MgYAu₂ (P6₃/mmc); r²SCAN; atomic volume: 21.1 A^3/atom
Cr₃Al₄In₄ (Cm); GGA-PBEsol (remark: not the ground state); atomic volume: 16.8 A^3/atom
LaPtGaN (P4/nmm), [100] axis strained uniaxially by +2.4%; HSE06; calculated band-gap energy: 0.00 eV
Sr₆ZnGa (Cmmm); BEEF-vdW; atomic volume: 42.4 A^3/atom
C₈H₄N₂Se₂ (P2₁/c); LDA; calculated band-gap energy: 2.74 eV
BaAsP₂ (P1̄); B1WC; calculated smallest valence-to-conduction band gap at the same k-point: 1.596 eV
CdB₂O₄ (I4/m); HSE06; calculated band-gap energy: 4.31 eV
Pt₂AuSn₄ (R3̄m); TPSS (remark: doubtful: it includes the strain energy of another functional's geometry); E_f: -0.42 eV/atom